Ru4Ni2AlIn5 (No. 139); DFT-r2SCAN; lowest Γ-point phonon frequency excluding acoustic modes (imaginary reported as negative) 74.45 cm^-1
Ir4In4AlB (No. 12); vdW-DF-cx; E_form -0.3 eV/atom
TiCo2In (No. 225); WC; net spin moment 0.3 Bohr magnetons per atom
Ta3Pt (No. 223); HISS+SOC; density of states N(E) averaged over approximately EF ± 0.2 eV 0.752 states/eV per atom
LiInSSe (No. 24), [100] axis strained uniaxially by +3%; DFT-PBEsol (remark: without LO-TO splitting); highest Γ-point phonon frequency 352 cm^-1
Sc4Ru3In (No. 123); DFT-PBEsol; density of states N(E) averaged over approximately EF ± 0.2 eV 0.560 states/eV per atom; Voigt–Reuss–Hill shear modulus 53.02 GPa; E_VRH 140.4 GPa; single-crystal elastic constant C11 204.6 GPa; single-crystal elastic constant C12 105.5 GPa; single-crystal elastic constant C13 99.36 GPa
Be2SnGeP2As2 (No. 5); HSE03; volume 20 Å³/atom
2H-silicon carbide, initialized in the wurtzite phase; PET-OMAD-S (machine-learned potential); Voigt–Reuss–Hill shear modulus 186.2 GPa; E_VRH 432.3 GPa; single-crystal elastic constant C11 490.2 GPa; single-crystal elastic constant C12 112.8 GPa; single-crystal elastic constant C13 39.13 GPa; single-crystal elastic constant C33 551.2 GPa; vs experimental value: SiC (4-layer polytype, P63mc): Young's modulus 434 GPa (ceramic, mixed 4H/6H, powder with 0.98 wt% O, 3.12 g/cm3); SiC (phase not stated): shear modulus 169 GPa (296 K, listed among synthetic fibers)
Cs2K2TiTe4 (No. 21); DFT-PBEsol; volume 54 Å³/atom
K2Li2SeTe (No. 99); PBEsol on HSE06 bands+SOC; spherically averaged electron mobility μn (300 K) 83.95 cm² V⁻¹ s⁻¹; electron mobility perpendicular to the c axis at room temperature 82.77 cm² V⁻¹ s⁻¹; electron mobility (∥ c, 300 K) 86.33 cm² V⁻¹ s⁻¹
Pd3Al (Pm-3m), on the lattice of Pd3In; mBEEF; density of states N(E) averaged over approximately EF ± 0.2 eV 0.839 states/eV per atom; average electron speed at the Fermi level 3.366 10⁵ m/s
NbSiP (P4/nmm); PBEsol+DMFT; calculated band gap 0.0 eV
TiGe (No. 123); DFT-r2SCAN; c-axis resistivity–mean free path product 14.34 10⁻¹⁶ Ω m²
B2 rhodium aluminide (No. 221), [110] axis strained uniaxially by +2%; v2-sregTM; calculated band gap 0.0 eV
ZrSnSSe3 (No. 156), at 1.5 gigapascals; r2SCAN+D3(BJ); lowest Γ-point phonon frequency excluding acoustic modes (imaginary reported as negative) 29.08 cm^-1
BaLiCuSi (No. 160); DFT-HSE06; density of states N(E) averaged over approximately EF ± 0.2 eV 0.264 states/eV per atom; average electron speed at the Fermi level 5.454 10⁵ m/s